DFT results

Task: estimate the HSE12 result for NiAs-type magnesium selenide [P6₃/mmc] (ε_biax = +3% in the (0001) plane, all other strains zero).
Answer: calculated band gap 3.16 eV
Measurements on unstrained MgSe (zinc blende, F-43m) find a band gap of 4.05 eV (300 K).